DFT results

We ran r2SCAN on a (110) slab of CaLa3NiPd11 in Fmm2 (treated as non-magnetic) and found that its work function Φ is 3.2 eV.

When a (312) slab of TiW7 in P4/mmm is calculated with r2SCAN, the work function Φ is 4.2 eV.